Calculated properties

DFT-PBEsol run on MnVO4 in Cmmm, No. 65, neutral manganese monovacancy, pure-element reservoirs, 24-atom supercell finished: formation energy = 4.70 eV
MACE-MPA-0 (machine-learned potential) run on Li4Sr in P63/mmc, No. 194, neutral hydrogen interstitial, 30-atom host supercell, Li-rich regime finished: formation energy = -0.81 eV
DFT-PBEsol run on ordered Hf0.75Zr0.25O2 in I-42m, No. 121, neutral antisite zirconium on the hafnium sublattice (site 2 of 2), pure-element reservoirs, 48-atom supercell (remark: doubtful: it includes the strain energy of another functional's geometry) finished: formation energy = 0.28 eV
SevenNet-l3i5 (machine-learned potential) run on NiPS3 in C2/m, No. 12, neutral antisite sulfur on the nickel sublattice, pure-element reservoirs, 30-atom supercell (remark: doubtful: it includes the strain energy of another functional's geometry) finished: formation energy = 1.93 eV
r2SCAN+rVV10 run on MnSe in C2/m, No. 12, neutral nitrogen interstitial, Se-rich chemical potentials, 36 atoms per supercell, biaxial ε_∥ = +2% in (11-20) (remark: doubtful: it includes the strain energy of another functional's geometry) finished: formation energy = 2.40 eV
PET-MAD-S 1.6 (machine-learned potential) run on Sr5Si3 in I4/mcm, No. 140, neutral silicon monovacancy (9-fold site), 32-atom host supercell, Si-rich regime finished: formation energy = 1.80 eV
DFT-r2SCAN run on luzonite AlGa3As4 in P-43m, neutral H interstitial, 64-atom cell, from the pure elements (remark: doubtful) finished: formation energy = 1.96 eV
r2SCAN+D3(BJ) run on ordered Sn0.5Ge2.5N4 in Pm, No. 6, neutral copper interstitial, pure-element reservoirs, 28-atom supercell (remark: doubtful: it includes the strain energy of another functional's geometry) finished: formation energy = 2.50 eV
DFT (LDA) run on WMo3N2 in Pmm2, neutral C interstitial, 24-atom cell, from the pure elements finished: formation energy = 0.72 eV
PET-OMat-S (machine-learned potential) run on Sn2Si4C3Ge3 in Pmm2, No. 25, neutral antisite carbon on the tin sublattice, pure-element reservoirs, 24-atom supercell finished: formation energy = 3.55 eV
PBE+D3(BJ) run on Nb2MoReS8 in Pmm2, No. 25, neutral antisite molybdenum on the niobium sublattice (site 1 of 2), pure-element reservoirs, 24-atom supercell finished: formation energy = 0.40 eV
DFT-r2SCAN run on B3 BeSe, neutral selenium monovacancy, 54-atom host supercell, Se-rich regime (remark: doubtful: it includes the strain energy of another functional's geometry) finished: formation energy = 5.17 eV
PET-OMat-S (machine-learned potential) run on ScGa2N3 in P3m1, No. 156, neutral lithium interstitial, pure-element reservoirs, 48-atom supercell finished: formation energy = 0.36 eV
rev-vdW-DF2 run on ordered W0.75Mo0.25S1.5Se0.5 in Cm, No. 8, neutral antisite sulfur on the selenium sublattice (next to 3 W), pure-element reservoirs, 36-atom supercell (remark: doubtful: it includes the strain energy of another functional's geometry) finished: formation energy = -0.74 eV
PBEsol+D3 run on ordered Mg0.25Cd0.25Zn0.5O in Pm, No. 6, neutral magnesium self-interstitial, pure-element reservoirs, 32-atom supercell (remark: doubtful: it includes the strain energy of another functional's geometry) finished: formation energy = -1.59 eV
SevenNet-0 (machine-learned potential) run on ordered Sn0.25Ge0.25Si0.5O2 in Pm, No. 6, neutral silicon monovacancy (site 2 of 2), pure-element reservoirs, 48-atom supercell finished: formation energy = 13.70 eV
DFT (LDA) run on TaNbMoSi6 in P2, No. 3, neutral niobium monovacancy, pure-element reservoirs, 36-atom supercell (remark: doubtful: it includes the strain energy of another functional's geometry) finished: formation energy = 3.86 eV
PBE+D3(BJ) run on ordered In0.75Ga0.25Te in P3m1, No. 156, neutral indium monovacancy (site 1 of 3), pure-element reservoirs, 32-atom supercell finished: formation energy = 2.02 eV
DFT (LDA) run on Ag3As in P63cm, No. 185, neutral silver monovacancy (site 3 of 4), 24-atom host supercell, Ag-rich regime (remark: doubtful: it includes the strain energy of another functional's geometry) finished: formation energy = 0.32 eV
DFT-PBEsol run on ordered Sn0.2Si0.8C in R3m, No. 160, neutral copper interstitial, pure-element reservoirs, 40-atom supercell finished: formation energy = 4.79 eV
DFT-PBEsol run on MoAs in P63/mmc, No. 194, neutral molybdenum monovacancy (site 1 of 2), 32-atom host supercell, Mo-rich regime finished: formation energy = 1.26 eV
PBE+D3(BJ) run on ScSb3Se4Te2 in Cm, neutral Se vacancy (next to 3 Sb and 3 Sc), 30-atom cell, from the pure elements finished: formation energy = 2.59 eV
SevenNet-l3i5+D3(BJ) (machine-learned potential) run on ordered Na0.5Li0.5NbO3 in R3, No. 146, neutral sodium monovacancy, pure-element reservoirs, 40-atom supercell finished: formation energy = 4.57 eV
PET-OMat-S (machine-learned potential) run on Sn3STe2 in P-3m1, No. 164, neutral antisite tellurium on the sulfur sublattice, pure-element reservoirs, 24-atom supercell finished: formation energy = 0.38 eV
PBE+D3 run on MgZnO2 in P3m1, neutral Zn vacancy, under -4.5% of biaxial strain in the (0001) plane, 36-atom cell, from the pure elements (remark: doubtful: it includes the strain energy of another functional's geometry) finished: formation energy = 6.19 eV
SevenNet-0+D3(BJ) (machine-learned potential) run on ordered Ga0.5Al0.5P0.5As0.5 in R3m, No. 160, neutral antisite arsenic on the aluminum sublattice, pure-element reservoirs, 28-atom supercell finished: formation energy = 1.46 eV
DFT-PBEsol run on ordered AlP0.25As0.75 in Amm2, No. 38, neutral aluminum monovacancy (next to 3 As and 1 P), pure-element reservoirs, 64-atom supercell finished: formation energy = 4.36 eV
PET-OMat-S (machine-learned potential) run on TaWS3Te in P3m1, No. 156, neutral antisite tungsten on the sulfur sublattice (site 2 of 3), pure-element reservoirs, 24-atom supercell (remark: doubtful: it includes the strain energy of another functional's geometry) finished: formation energy = 4.33 eV
LAK run on ZrPtSe3Te in P3m1, No. 156, neutral antisite selenium on the platinum sublattice, pure-element reservoirs, 24-atom supercell (remark: doubtful: it includes the strain energy of another functional's geometry) finished: formation energy = 2.56 eV
r2SCAN+D3(BJ) run on HfZrSnSe6 in P3m1, No. 156, neutral selenium monovacancy (site 5 of 6), pure-element reservoirs, 36-atom supercell finished: formation energy = 3.79 eV
DFT (LDA) run on CoCu2Al3 in P4/mmm, No. 123, neutral antisite cobalt on the aluminum sublattice (next to 6 Al and 8 Cu), pure-element reservoirs, 24-atom supercell (remark: doubtful: it includes the strain energy of another functional's geometry) finished: formation energy = 0.47 eV
MACE-MPA-0+D3(BJ) (machine-learned potential) run on ordered Mg2Ge0.5Si0.5O4 in P3m1, No. 156, neutral antisite germanium on the magnesium sublattice (site 1 of 2), pure-element reservoirs, 28-atom supercell finished: formation energy = 5.30 eV